| Crystal | Space group | Functional | Result |
|---|---|---|---|
| Fe2 Ga1 Ni9 | #123 | r2SCAN meta-GGA | average Fe Bader charge 0.53 e; average Ni Bader charge -0.17 e; average Ga Bader charge 0.43 e |
| C₈H₈Cl₂Pt | #14 | r2SCAN+rVV10 | average Pt Bader charge 0.64 e; average C Bader charge -0.06 e; average H Bader charge 0.10 e; average Cl Bader charge -0.51 e |
| Bi3 Mn1 O6 | #36 | r2SCAN+U | average Bi Bader charge 1.92 e; average Mn Bader charge 1.76 e; average O Bader charge -1.25 e |
| Au1 Cl2 I2 Tl1 | #15 | r2SCAN+rVV10 | average Tl Bader charge 0.72 e; average Au Bader charge 0.45 e; average I Bader charge -0.14 e; average Cl Bader charge -0.44 e |
| C₇H₃CdNO₄ | #14 | r2SCAN+rVV10 | average Cd Bader charge 1.41 e; average C Bader charge 0.66 e; average O Bader charge -1.25 e; average N Bader charge -1.31 e; average H Bader charge 0.10 e |
| Mg1 O6 Pt1 Sb1 | #163 | r2SCAN meta-GGA | average Mg Bader charge 1.78 e; average Pt Bader charge 1.79 e; average Sb Bader charge 3.02 e; average O Bader charge -1.10 e |
| Ba2CuGa3 | Pmm2 | r2SCAN meta-GGA | average Ba Bader charge 1.21 e; average Cu Bader charge -0.58 e; average Ga Bader charge -0.61 e |
| Nb1 Se4 Ta1 | #187 | r2SCAN+rVV10 | average Ta Bader charge 1.64 e; average Nb Bader charge 1.53 e; average Se Bader charge -0.79 e |
| F6 H4 N1 Sb1 | #15 | r2SCAN+rVV10 | average N Bader charge -1.13 e; average H Bader charge 0.51 e; average Sb Bader charge 3.39 e; average F Bader charge -0.72 e |
| Sc6 Ti1 Zr2 | #136 | r2SCAN meta-GGA | average Sc Bader charge 0.86 e; average Zr Bader charge -2.21 e; average Ti Bader charge -0.71 e |
| Al3 Pt4 Si1 Sr2 | #115 | r2SCAN meta-GGA | average Sr Bader charge 1.41 e; average Pt Bader charge -2.24 e; average Al Bader charge 1.86 e; average Si Bader charge 0.55 e |
| Al1 Ca3 In3 | #12 | r2SCAN meta-GGA | average Ca Bader charge 1.36 e; average In Bader charge -1.36 e; average Al Bader charge 0.02 e |
| Cu2 I3 Rb1 | #63 | r2SCAN+rVV10 | average Rb Bader charge 0.84 e; average Cu Bader charge 0.35 e; average I Bader charge -0.51 e |
| In4 Mg3 Sr1 | #123 | r2SCAN meta-GGA | average Sr Bader charge 1.23 e; average Mg Bader charge 1.35 e; average In Bader charge -1.32 e |
| Cu1 La2 Ni1 O6 | #148 | r2SCAN+U | average La Bader charge 2.17 e; average Cu Bader charge 1.32 e; average Ni Bader charge 1.45 e; average O Bader charge -1.18 e |
| Ce1 K3 P2 S8 | #14 | r2SCAN+rVV10 | average K Bader charge 0.85 e; average Ce Bader charge 1.90 e; average P Bader charge 1.66 e; average S Bader charge -0.97 e |